Computed values

At the GGA-PBEsol level, Sr₂HfTe₄(010) in Pbam, orthorhombic (6.6 Å thick) shows an E_vac − E_VBM of 4.40 eV.
At the r²SCAN level, a neutral vacancy on the barium sublattice (V_Ba) (3-fold site) in Ba₉In₄N in P1̄, triclinic (supercell of 28 atoms) shows an average outward relaxation of the first-neighbor shell around the defect of 0.201 Å and a maximum atomic displacement in the host lattice of 0.456 Å.
According to r²SCAN+rVV10, K₄PtP₂ in R3̄m, rhombohedral (remark: doubtful: a missing or small moment may come from starting with too little spin, or none) has a density of electronic states g(E) within roughly 0.4 eV on either side of the Fermi level of 0.652 states/eV per atom.
According to HSE, a film, in (100) orientation, of BaPd₂Sb₂ (~7 Å thick) has a work function of 3.82 eV.
According to HSE, RaCa₂Sb₂(101̄1) in P3̄m1, trigonal (11.9 Å thick) has an E_vac − E_VBM of 3.75 eV.
At the GGA-PBEsol level, Ag₃Sn₂Sb₂ in P1̄, triclinic shows an avg. distance from Ag to its 7 NNs of 2.850 Å.
According to MACE-MPA-0 (machine-learned potential), a neutral Ta-on-Ru antisite in TaRu2Rh in P4/mmm (32-atom cell, from the pure elements) has a formation energy E_f of 0.14 eV.
At the MGGAC level, CaMg₂Rh in Cmcm, orthorhombic shows a density of electronic states g(E) within roughly 0.4 eV on either side of the Fermi level of 0.451 states/eV per atom.
At the GGA-PBEsol level, Mg₂PdGa₃ in P6₃/mmc, hexagonal shows an E_f of -0.40 eV per atom.
At the HISS level, WMoRu₅Ag in Amm2, orthorhombic shows an average volume per atom of 14.0 Å^3/atom.
At the HSE level, a bismuth substitutional on silicon (Bi_Si) (site 1 of 2) in two-layer pseudowollastonite (calcium metasilicate) (1 out of 6) shows a calculated occupied-unoccupied gap of 2.432 eV, a net magnetic moment of the simulation cell (spin only) of 1 μB and a maximum local spin moment of 0.394 μB.
According to AM05, a neutral tantalum antisite on the manganese site (Ta_Mn) in Ta₃Mn in Pm3̄n, cubic (supercell of 32 atoms) has a density of electronic states g(E) within roughly 0.4 eV on either side of the Fermi level of 1.062 states/eV per atom.
At the GGA-PBEsol level, SnSiO4 in I41md (remark: doubtful: the cell and its end members may not have kept one structure) shows an energy relative to the composition-weighted average of SiO₂ and SnO₂ in their P42/mnm forms of 129.2 meV per atom.
According to r²SCAN, Ag₃Te(0001) in P6₃/mmc, hexagonal (9.5 Å thick) has a density of electronic states g(E) within roughly 0.2 eV on either side of the Fermi level of 0.234 states/eV per atom.
According to PBEsol+SOC, a film, in (001) orientation, of MoPt₂ (thickness of about 12 Å, with substitution of the outermost Pt by Au) has a calculated band gap Eg of 0.00 eV.
According to HSE06+D3, a sheet of CdI2 in P-3m1 (4 layers) has an E_vac − E_VBM of 6.99 eV.
According to optPBE-vdW, Fe₈Zn in I4/mmm, tetragonal has a density of electronic states g(E) within roughly 0.2 eV on either side of the Fermi level of 0.890 states/eV per atom, a spin polarisation in the vicinity of the Fermi level of -15.08 % and a maximum local spin moment of 2.358 μB.
According to r²SCAN, Zr₃Re₈Al in P3m1, trigonal has a ρ of 14.61 g/cm3, a ⟨dNN⟩ of 2.715 Å, a unit-cell edge length a of 5.238 Å, a c lattice constant of 8.564 Å and an avg. distance from Zr to its 16 NNs of 3.107 Å.
According to HSE, Ta₂VO₆ in C2/m, monoclinic has a maximum local spin moment of 2.682 μB.
At the r²SCAN level, a neutral vacancy on the silver sublattice (V_Ag) (site 2 of 5) in Ag₁₂Ga₃Sn in P4/mmm, tetragonal (32-atom supercell, elemental reference states) shows a formation energy E_f of 0.50 eV.
At the r²SCAN level, TiV₃(001) in Cmcm, orthorhombic (10.5 Å thick) shows a ⟨dNN⟩ of 2.453 Å, a film thickness (nucleus to nucleus) of 8.475 Å and a minimum distance between any two atoms of 2.357 Å.
According to OFR2, Cs₂RbAg₃As₂ in R3̄m, rhombohedral has a direction-averaged hole mass mh (harmonic mean) of 1.046 mₑ and an energy relative to the composition-weighted average of Cs₃Ag₃As₂ and Rb₃Ag₃As₂ in their R3̄m forms of 22.30 meV per atom.
At the r²SCAN+D3(BJ) level, Cl substituting for Se (site 1 of 9) in Hf5Se9Te in P3m1 (1 in 27) shows a unit-cell edge length a of 3.761 Å, a c lattice constant of 31.39 Å, a ⟨dNN⟩ (dopant site, 3-fold coordination) of 2.712 Å and a relative change in mean atomic volume of -0.471 %.
According to HLE17, Sc₂Ag₃Ga₂ in Cmmm, orthorhombic has a density of electronic states g(E) within roughly 0.2 eV on either side of the Fermi level of 0.615 states/eV per atom.
According to r²SCAN, a silver substitutional on platinum (Ag_Pt) in Y₂Pt₂Sn in P4/mbm, tetragonal (1 out of 12) (remark: doubtful: it includes the strain energy of another functional's geometry) has a substitution energy of 1.65 eV.
At the r²SCAN level, a neutral Zn-on-Zr antisite in Zr4ZnGa in P4/mcc (24-atom cell) (remark: doubtful: the average over energy may be far from the value at the Fermi level itself, and can even change the other way) shows a density of electronic states g(E) within roughly 0.4 eV on either side of the Fermi level of 0.985 states/eV per atom.
At the r²SCAN level, LaTl₅Te₄ in C2/m, monoclinic shows an E_f of -0.73 eV per atom.
At the BEEF-vdW level, a scandium substitutional on nickel (Sc_Ni) in L12 MnNi₃ in Pm3̄m, cubic (1 out of 24) (remark: doubtful: it includes the strain energy of another functional's geometry) shows a substitution energy of -0.41 eV.
According to HSE, PtTe₅(100) in Cmmm, orthorhombic (8.2 Å thick) (remark: doubtful: it includes the strain energy of another functional's geometry) has a specific surface energy of 0.59 J m-2.
According to MACE-MPA-0 (machine-learned potential), Pb₄SnTe₅ in I4/mmm, tetragonal has a lowest zone-centre optic mode frequency (negative when imaginary) of -40.91 cm⁻¹.
According to PET-OMat-S (machine-learned potential), Mo5Ag2 in I4/mmm has a C44 of 75.88 GPa and a Hill-averaged Poisson ratio of 0.338.
According to vdW-DF-C09, a neutral vacancy on the zinc sublattice (V_Zn) in CsTlZn₂Sb₂ in P3̄m1, trigonal (supercell of 24 atoms) (remark: doubtful) has a calculated largest spacing between adjacent energy levels near the Fermi level of 0.316 eV.